Simulation summary

A (100) slab of Ni₂AuGa (slab thickness of about 9 Å, surface indexed in the ordered cell) was studied in DFT-PBEsol, where its density of states N(E) averaged over approximately E_F ± 0.2 eV equals 0.621 states/eV per atom.